Computed values

As measured, SnO2 (tetragonal, hexagonal or orthorhombic) has a density of 6.95 g/cm³. PBEsol gives tin oxide (SnO2) (P6_222) a lattice constant a of 5.982 Å, a c of 6.584 Å, a density ρ of 3.679 g/cm^3, an average nearest-neighbor distance of 1.934 Å and a smallest separation between any tin atom and another atom of 1.934 Å.

r²SCAN predicts that T′-phase La2CuO4 (at 2 GPa) (remark: doubtful) has an average DOS within approximately ±0.2 eV of the Fermi level of 0.107 states/eV per atom.

PBE gives tantalum niobium nitride (TaNbN2) (P3m1) an average DOS within approximately ±0.2 eV of the Fermi level of 0.254 states/eV per atom and an average Fermi velocity of 3.270 10⁵ m/s.

PBE predicts that Cd2AsCl (P3m1) (-1% biaxial strain in the (0001) plane) has a lattice constant a of 4.459 Å, a c of 7.144 Å, a density ρ of 4.526 g/cm^3, an average nearest-neighbor distance of 2.637 Å, a d_min(Cd–first shell) of 2.568 Å and a maximum first-shell bond length around cadmium of 2.825 Å.

r²SCAN predicts that HfTiO4 (P-4m2) (at 3 GPa) (remark: doubtful) has a CBM effective mass of 1.17 mₑ.

PW91 gives niobium molybdenum nitride (NbMoN2) (P-6m2) (+2% biaxial strain in the (0001) plane) an average DOS within approximately ±0.2 eV of the Fermi level of 0.483 states/eV per atom, an average Fermi velocity of 3.716 10⁵ m/s, an elastic strain energy of 16.80 meV atom⁻¹ and a mean in-plane normal stress in the tension-positive convention of 12.35 GPa.

PBEsol predicts that LaYAl2O6 (R32) (+1% uniaxial strain along [0001]) has a calculated direct band gap of 4.491 eV.

optB88-vdW predicts that lead tin oxide (Pb3Sn2O7) (I4/mmm) has an atomic volume of 15 Å3/atom.

PBE+D3(BJ) predicts that AuBiCl4 (Cmmm) has a formation energy per atom of -0.7 eV/atom.

PET-OMat-S (machine-learned potential) gives Si2GeSn (P3m1) (-1.5% biaxial strain in the (0001) plane) an atomic volume of 24 Å3/atom.

LDA gives Ge3Si5 (Cm) a directional harmonic mean hole mass ⟨1/mh*⟩⁻¹ of 0.169 mₑ.

PET-OMat-S (machine-learned potential) gives Pb4S2SeTe (Cmmm) (+1% uniaxial strain along [010]) an elastic strain energy of 0.926 meV atom⁻¹ and a uniaxial stress (tension positive) of 0.990 GPa.

PET-OMat-S+D3(BJ) (machine-learned potential) gives lead aluminum tantalum oxide (Pb2AlTaO6) (P4/mmm) (+3% shear strain between [001] and [110]) an elastic strain energy of 3.784 meV atom⁻¹ and a shearing stress (τ) of 3.267 GPa.

GW (G0W0@LDA) predicts that SnSiO4 (Cmmm) has a calculated direct band gap of 4.290 eV.

PBEsol gives barium strontium titanium oxide (BaSrTi2O6) (Cm) an atomic volume of 12 Å3/atom.

PET-OMat-S (machine-learned potential) gives WReS2Te2 (P-6m2) (remark: doubtful: it includes the strain energy of another functional's geometry) a formation energy per atom of -0.2 eV/atom.